RPBE-D3//r2SCAN+rVV10 predicts that B2H6 on 4H-SiC(0001) terminated by one H atom per surface Si atom (coverage 1.02 per nm², intact) (remark: not checked against measurements) has an energy of adsorption, negative when adsorption is favorable of -0.19 eV. r2SCAN+rVV10//rev-vdW-DF2 predicts that atomic F adsorbed on Ru(0001) precovered with 5.9 I per nm² (1.02 nm² cell) (remark: the same calculation in rev-vdW-DF2 missed its lab check on clean surfaces) has an Ead (negative = bound) of -4.20 eV and an E_ads − E_ads(clean surface), positive if weaker of 0.01 eV.